gallium(III) oxide in C2/m, monoclinic, (001) cleavage, β-gallia structure, a > c > b, β = 104°, cleavage between two adjacent oxygen planes separated by 0.71 Å by DFT (r2SCAN) (remark: not checked against measurements) → rigid W_sep (both faces together, unrelaxed) 4.83 J m-2, critical cleavage stress σc for rigid separation 34.7 GPa, separation δ at maximum traction 0.54 Å, unrelaxed cleavage energy per broken bond 1.41 eV
ZrC in Fm-3m, cleavage on the (211) plane, a cut that shares one atomic plane's atoms between the two sides, with C outermost on one side and Zr on the other by PBEsol on rescaled r2SCAN geometries (remark: not checked against measurements; may be of another magnetic state; this cut was chosen for its relaxed work, and a flat one may break fewer bonds) → rigid W_sep (both faces together, unrelaxed) 9.28 J m-2, σ_max of the rigid traction–separation curve (estimated at the r²SCAN peak position) 53.4 GPa
CsCl-type NiAl(110) / about 10 Å of melt-quenched Ti3SiN4 / CsCl-type NiAl(110) junction, min. energy over 3 small samples, stack read from bottom to top, orientation relationship: close-packed rows parallel by RPBE (remark: the same calculation in r2SCAN missed its lab check; a learned potential made the glass) → lowest unrelaxed work of separation among the cuts 2.07 J m-2, relaxed work of separation at the weakest unrelaxed cut 1.51 J m-2, rigid work of separation (between the lower NiAl and the Ti3SiN4) 3.02 J/m², rigid work of separation (between the Ti3SiN4 and the upper NiAl) 2.32 J/m²
bcc Mo(110) / about 7 Å of melt-quenched MoO2 / hcp Ru(0001) junction, the lowest in energy of 3 small samples, listed from the bottom up, matched at 14:15 surface cells, strained by up to 1.4%, each crystal's close-packed rows turned from the last one's by 11° by DFT (r2SCAN) (remark: this method missed its lab check; a learned potential made the glass; the film has reacted with the leads) → lowest unrelaxed work of separation among the cuts 2.20 J m-2, relaxed work of separation at the weakest unrelaxed cut 0.94 J m-2, rigid work of adhesion of the bottom Mo/MoO2 interface 8.18 J m-2, rigid work of adhesion of the MoO2/top Ru interface 4.71 J m-2
fcc Ir(111) – a-Ta3SiN2 – fcc Ir(111) junction, a-Ta3SiN2 melt-quenched and about 10 Å thick, selected as lowest-energy of 3 small samples, stacking from the bottom, close-packed rows parallel, aligned leads by DFT (r2SCAN) (remark: this method missed its lab check; a learned potential made the glass) → lowest unrelaxed work of separation among the cuts 3.91 J m-2, relaxed work of separation at the weakest unrelaxed cut 3.71 J m-2, rigid work of adhesion of the bottom Ir/Ta3SiN2 interface 5.66 J m-2, rigid work of adhesion of the Ta3SiN2/top Ir interface 6.17 J m-2
silicon in Fd-3m, cubic, (211) cleavage, atoms of one plane partitioned between the two half-crystals by PBEsol on rescaled r2SCAN geometries (remark: not checked against measurements; may be of another magnetic state; this cut was chosen for its relaxed work, and a flat one may break fewer bonds) → rigid W_sep (both faces together, unrelaxed) 4.15 J m-2, σ_max of the rigid traction–separation curve (estimated at the r²SCAN peak position) 24.3 GPa
hcp Ru(0001) / ~10 Å melt-quenched Ta2N / hcp Ru(0001) junction, min. energy over 3 small samples, stack read from bottom to top, orientation relationship: close-packed rows parallel by RPBE (remark: the same calculation in r2SCAN missed its lab check; a learned potential made the glass; the film is partly ordered) → lowest unrelaxed work of separation among the cuts 3.99 J m-2, relaxed work of separation at the weakest unrelaxed cut 2.94 J m-2, rigid work of adhesion of the bottom Ru/Ta2N interface 4.70 J m-2, rigid work of adhesion of the Ta2N/top Ru interface 4.51 J m-2
C11b MoSi2(110) / about 5 Å of melt-quenched TiN / C11b MoSi2(110) junction, min. energy over 3 small samples, stack read from bottom to top, orientation relationship: close-packed rows parallel by DFT (r2SCAN) (remark: this method missed its lab check; a learned potential made the glass; the film has reacted with the leads) → lowest unrelaxed work of separation among the cuts 3.00 J m-2, relaxed work of separation at the weakest unrelaxed cut 2.19 J m-2, rigid work of separation (between the lower MoSi2 and the TiN) 3.38 J/m², rigid work of separation (between the TiN and the upper MoSi2) 3.28 J/m²
the CsCl-type RuAl(110) / about 10 Å of melt-quenched Ta3SiN2 / CsCl-type RuAl(110) junction, the lowest in energy of 3 small samples, listed from the bottom up, close-packed rows parallel by DFT (PBEsol) (remark: the same calculation in r2SCAN missed its lab check; a learned potential made the glass) → lowest unrelaxed work of separation among the cuts 4.51 J m-2, relaxed work of separation at the weakest unrelaxed cut 4.45 J m-2, rigid work of separation (between the lower RuAl and the Ta3SiN2) 4.72 J/m², rigid work of separation (between the Ta3SiN2 and the upper RuAl) 4.70 J/m²
hcp Ru(0001) / ~10 Å melt-quenched W2C / hcp Ru(0001) junction, min. energy over 3 small samples, stack read from bottom to top, orientation relationship: close-packed rows parallel by DFT (r2SCAN) (remark: this method missed its lab check; a learned potential made the glass; the film has reacted with the leads) → lowest unrelaxed work of separation among the cuts 5.38 J m-2, relaxed work of separation at the weakest unrelaxed cut 4.78 J m-2, rigid work of adhesion of the bottom Ru/W2C interface 5.38 J m-2, rigid work of adhesion of the W2C/top Ru interface 5.69 J m-2
W/W2N/W via interface, bcc (110) on both sides, with ≈10 Å of melt-quenched W2N, min. energy over 3 small samples, stack read from bottom to top, orientation relationship: close-packed rows parallel by DFT (PBEsol) (remark: the same calculation in r2SCAN missed its lab check; a learned potential made the glass; the film has reacted with the leads) → lowest unrelaxed work of separation among the cuts 5.93 J m-2, relaxed work of separation at the weakest unrelaxed cut 3.60 J m-2, rigid work of adhesion of the bottom W/W2N interface 6.71 J m-2, rigid work of adhesion of the W2N/top W interface 7.15 J m-2
lead(II) sulfide in Fm-3m, cubic, (110) cleavage, interlayer spacing 2.11 Å at the cut, mixed Pb/S termination on both faces by r2SCAN+rVV10 on r2SCAN geometries (remark: not checked against measurements) → rigid W_sep (both faces together, unrelaxed) 1.554 J m-2, σ_max of the rigid traction–separation curve (estimated at the r²SCAN peak position) 8.34 GPa